Calculated properties

- LaPdNiSb2 in No. 129, neutral antimony on the palladium site (SbPd), calculated in a cell of 30 atoms: r2SCAN meta-GGA DOS near E_F (about ±0.4 eV) 0.409 states/eV per atom
- Pt5S2Se6Te2 in Cm, neutral Pt vacancy (next to 4 Se and 2 Te), 30-atom cell: HSE06+D3(BJ) DOS near E_F (about ±0.4 eV) 0.218 states/eV per atom
- Zr6CoAs2 in No. 157: AM05 DOS near E_F (about ±0.4 eV) 0.870 states/eV per atom
- La2Ir4SbAs3 in No. 115, neutral antimony on the arsenic site (SbAs) (5-fold site), calculated in a cell of 30 atoms: HSE06 hybrid DFT DOS near E_F (about ±0.4 eV) 0.351 states/eV per atom
- Hf3Zr3In in P63/m: HSE06 hybrid DFT DOS near E_F (about ±0.4 eV) 0.704 states/eV per atom
- La2RhAgBi4 in No. 115, neutral bismuth vacancy (VBi) (site 1 of 3), calculated in a cell of 32 atoms: BEEF-vdW DOS near E_F (about ±0.4 eV) 0.670 states/eV per atom
- Mg3VRh4 in No. 123: DFT (PBEsol) DOS near E_F (about ±0.4 eV) 0.723 states/eV per atom, spin polarization near the Fermi level 10.38 %, maximum site-projected spin moment 0.273 μ_B
- HfTa4Sb4 in I4/m: r2SCAN meta-GGA DOS near E_F (about ±0.4 eV) 0.448 states/eV per atom, alloy formation enthalpy from the I4/m parent compounds Hf5Sb4 and Ta5Sb4 52.30 meV atom⁻¹
- BaCa4Mg in No. 123, lead incorporated on the magnesium sublattice (PbMg), 1 in every 4 substituted: DFT (PBEsol) DOS near E_F (about ±0.4 eV) 1.168 states/eV per atom
- Zr6TiBi2 in No. 157, neutral zirconium on the bismuth site (ZrBi), calculated in a cell of 27 atoms: SCAN DOS near E_F (about ±0.4 eV) 0.832 states/eV per atom
- SrCa6Mg2 in No. 123, neutral strontium vacancy (VSr), calculated in a cell of 36 atoms: r2SCAN meta-GGA DOS near E_F (about ±0.4 eV) 1.034 states/eV per atom
- ZrIrGa5 in P4/mmm: DFT (PBEsol) DOS near E_F (about ±0.4 eV) 0.376 states/eV per atom
- Zr3Ir4 in No. 148, gold incorporated on the iridium sublattice (AuIr) (14-fold site), 1 in every 16 substituted: LAK DOS near E_F (about ±0.4 eV) 0.528 states/eV per atom
- CuZnBi, germanium incorporated on the bismuth sublattice (GeBi) in a sheet, 1 in every 8 substituted: HSE06 hybrid DFT DOS near E_F (about ±0.4 eV) 0.224 states/eV per atom
- La3In3Ga in No. 2: HSE06 hybrid DFT DOS near E_F (about ±0.4 eV) 0.648 states/eV per atom
- MoCr7 in No. 166, iron incorporated on the chromium sublattice (FeCr) (site 3 of 3), 1 in every 28 substituted: DFT (PBEsol) DOS near E_F (about ±0.4 eV) 0.857 states/eV per atom, spin polarization near the Fermi level 4.10 %, cell spin magnetic moment 2.034 μ_B, maximum site-projected spin moment 1.671 μ_B
- Sr2PtCd3Al4 in No. 115: DFT (PBEsol) (remark: doubtful) DOS near E_F (about ±0.4 eV) 0.444 states/eV per atom
- YIrAl4Si2 in No. 123, iron incorporated on the aluminum sublattice (FeAl), 1 in every 16 substituted: DFT (PBEsol) DOS near E_F (about ±0.4 eV) 0.324 states/eV per atom, spin polarization near the Fermi level -9.24 %, cell spin magnetic moment 1.643 μ_B, maximum site-projected spin moment 1.763 μ_B
- Hf5In3 in No. 193, neutral indium vacancy (VIn), calculated in a cell of 32 atoms: TM DOS near E_F (about ±0.4 eV) 0.926 states/eV per atom
- Sr3PdGa3 in No. 2, neutral interstitial hydrogen atom (H_i), calculated in a cell of 28 atoms: DFT (PBEsol) DOS near E_F (about ±0.4 eV) 0.686 states/eV per atom
- Ti8In2C3N3 in No. 164: DFT (PBEsol) DOS near E_F (about ±0.4 eV) 0.339 states/eV per atom
- HfZrC in No. 156: rev-vdW-DF2 DOS near E_F (about ±0.4 eV) 0.790 states/eV per atom
- Mg2Pt2ZnIn in No. 115: HSE06 hybrid DFT (remark: doubtful) DOS near E_F (about ±0.4 eV) 0.361 states/eV per atom, alloy formation enthalpy from the F-43m parent compounds MgPtIn and MgPtZn 21.93 meV atom⁻¹
- Sc2ZrTi3Nb2C8 in No. 12: HSE12s+SOC DOS near E_F (about ±0.4 eV) 0.123 states/eV per atom